Calculated properties

interstitial H near the interface of nitrided SiO2 on Si(110), bonded to 2 Si (charge +1) or 1 Si (charge -1), 9.4 Å into Si from interface 1 / HISS (remark: one site in one model; a metastable level in HSE06; its depth differs with its charge; the same calculation in HSE06 missed its lab check) / 0/-1 trap level above the silicon valence band edge: 0.98 eV
interstitial C near the interface of HfO2/SiO2 on Si(001) (model 2), 0.1 Å into the amorphous SiO2 from interface 3, the second interface of SiO2 with HfO2, bonded to 2 O + 1 Si at charge +2, bonded to 1 Hf + 1 O + 1 Si at charge -1 / TASK (remark: one site in one model; a metastable level in HSE06; includes a wider rearrangement of the stack; not converged with the cell's size; the same calculation in HSE06 missed its lab check) / +2/+1 trap level above the silicon valence band edge: 0.49 eV
As_Si near the Si₄O₅N₂/Si(001) interface, 1.6 Å deep in the a-Si₄O₅N₂ layer measured from interface 2, bonded to 1 N and 3 O / hybrid DFT (HSE06) (remark: one site in one model; includes a wider rearrangement of the stack; this method missed its lab check) / 0/-1 trap level above the silicon valence band edge: 1.11 eV / thermodynamic transition level (0/-1), energy below the conduction band minimum of Si: 0.02 eV / (0/-1) charge transition level above the VBM of amorphous Si₄O₅N₂: 3.37 eV / separation between the amorphous Si₄O₅N₂ conduction-band edge and the 0/-1 trap level, E_C − E_t: 2.63 eV
interstitial hydrogen near the interface between Si₂N₂O and Si(001), 2.7 Å into Si, measured from interface 1, 1 N bonds (q = +1), 1 Si bonds (q = -1) / DFT (r2SCAN) (remark: one site in one model; its depth differs with its charge; the same calculation in HSE06 missed its lab check) / +1/-1 trap level above the silicon valence band edge: 0.68 eV